Crystal & Space group & Method & Result \\
\hline
MnRh₂Zn & P4/mmm & DFT-r2SCAN & per-atom electron population of the occupied Mn(3d) states 5.5; band center ε_3d − EF of occupied Mn states -2.80 eV; per-atom electron population of the occupied Rh(4d) states 8.6; band center ε_4d − EF of occupied Rh states -2.38 eV; per-atom electron population of the occupied Zn(3d) states 10; band center ε_3d − EF of occupied Zn states -6.81 eV \\
NiRuTe₄ & P2₁/c & DFT-r2SCAN & per-atom electron population of the occupied Te(5p) states 4.1; band center ε_5p − EF of occupied Te states -3.75 eV \\
KHgF3 & Pm-3m & DFT-r2SCAN & per-atom electron population of the occupied K(3p) states 6.0; centroid of the occupied K 3p PDOS (E_VBM = 0) -12.47 eV; per-atom electron population of the occupied Hg(5d) states 9.9; centroid of the occupied Hg 5d PDOS (E_VBM = 0) -4.51 eV; per-atom electron population of the occupied F(2p) states 5.7; centroid of the occupied F 2p PDOS (E_VBM = 0) -3.14 eV \\
YMgPd₄Ga₂ & R3̄m & DFT-r2SCAN & per-atom electron population of the occupied Y(4d) states 1.9; band center ε_4d − EF of occupied Y states -2.77 eV; per-atom electron population of the occupied Pd(4d) states 9.4; band center ε_4d − EF of occupied Pd states -3.44 eV; per-atom electron population of the occupied Ga(4s) states 1.2; band center ε_4s − EF of occupied Ga states -6.95 eV \\
C5H6N2O2S & P-1 & r2SCAN+rVV10 & per-atom electron population of the occupied C(2p) states 2.9; centroid of the occupied C 2p PDOS (E_VBM = 0) -4.43 eV; per-atom electron population of the occupied H(1s) states 0.6; centroid of the occupied H 1s PDOS (E_VBM = 0) -5.82 eV; per-atom electron population of the occupied O(2p) states 4.8; centroid of the occupied O 2p PDOS (E_VBM = 0) -2.73 eV \\
LaAgCd & P6̄m2 & DFT-r2SCAN & per-atom electron population of the occupied Cd(4d) states 9.9; band center ε_4d − EF of occupied Cd states -9.02 eV \\
CsTlF₃ & Fm3̄m & DFT-r2SCAN & per-atom electron population of the occupied Cs(5p) states 5.9; centroid of the occupied Cs 5p PDOS (E_VBM = 0) -7.01 eV; per-atom electron population of the occupied Tl(6s) states 1.2; centroid of the occupied Tl 6s PDOS (E_VBM = 0) -3.33 eV; per-atom electron population of the occupied Tl(6p) states 0.5; centroid of the occupied Tl 6p PDOS (E_VBM = 0) -4.16 eV \\
CaMnSe2 & P-3m1 & DFT-r2SCAN & per-atom electron population of the occupied Mn(3d) states 5.3; centroid of the occupied Mn 3d PDOS (E_VBM = 0) -2.91 eV; per-atom electron population of the occupied Se(4p) states 5.2; centroid of the occupied Se 4p PDOS (E_VBM = 0) -2.41 eV \\
VCr₂B₆ & P6/mmm & DFT-r2SCAN & per-atom electron population of the occupied V(3d) states 3.9; band center ε_3d − EF of occupied V states -3.30 eV; per-atom electron population of the occupied Cr(3d) states 5.0; band center ε_3d − EF of occupied Cr states -3.12 eV; per-atom electron population of the occupied B(2p) states 2.6; band center ε_2p − EF of occupied B states -6.20 eV \\
Mg₆PtCu₅ & Cmmm & DFT-r2SCAN & per-atom electron population of the occupied Pt(5d) states 9.5; band center ε_5d − EF of occupied Pt states -3.41 eV; per-atom electron population of the occupied Cu(3d) states 9.9; band center ε_3d − EF of occupied Cu states -3.13 eV \\
Y₅PdIn₂ & Pbam & DFT-r2SCAN & per-atom electron population of the occupied In(5p) states 2.6; band center ε_5p − EF of occupied In states -1.58 eV \\
CaPtCuGe₂ & I4̄m2 & DFT-r2SCAN & per-atom electron population of the occupied Pt(5d) states 9.1; band center ε_5d − EF of occupied Pt states -3.82 eV; per-atom electron population of the occupied Cu(3d) states 9.7; band center ε_3d − EF of occupied Cu states -3.31 eV; per-atom electron population of the occupied Ge(4s) states 1.5; band center ε_4s − EF of occupied Ge states -9.16 eV \\